Simulation summary

[r2SCAN meta-GGA] (211) Zr3Al2O surface (space group No. 213): specific surface energy = 1.90 J/m²
[DFT (PBEsol)] Ni2GeO4 (space group Fd-3m), temperature: 300 (remark: without scattering by spins): phonon thermal conductivity κph in the best heat-conducting direction at 300 K (Boltzmann transport, PBEsol functional) = 31.27 W/m·K, average κL at 300 K without isotope scattering (PBEsol, phonon BTE) = 32.18 W/m·K, PBEsol lattice thermal conductivity κa at T = 300 K from the Peierls–Boltzmann equation = 31.27 W/m·K, lattice thermal conductivity along the b axis at 300 K from the Boltzmann transport equation with PBEsol = 31.27 W/m·K, phonon contribution to the thermal conductivity along c at 300 K (Peierls–Boltzmann equation, GGA-PBEsol) = 31.27 W/m·K
[r2SCAN meta-GGA] GaAl3O6 (space group No. 148): ρ_calc = 4.66 g/cc, formation energy ΔEcp relative to the most competing phases = 13 meV/atom, cohesive energy Ec = 6.06 eV atom⁻¹
[r2SCAN+U] CaNi3(CO3)4 (space group No. 155): enthalpy of formation = -1.74 eV atom⁻¹
[r2SCAN's bands fitted to HSE06's (with spin-orbit coupling)] MgBeSn2P4 (space group No. 82): HSE06 band gap of the underlying bands, including spin–orbit coupling = 1.85 eV
[HSE06 hybrid DFT] Mg3CdS4 (space group No. 215): calculated minimum direct band gap = 3.79 eV
[r2SCAN meta-GGA] (101) Cs4TeO5 surface (space group No. 79): specific surface energy = 0.24 J/m²
[HSE06 hybrid DFT] FeZrSbO6 (space group P312): calculated minimum direct band gap = 3.69 eV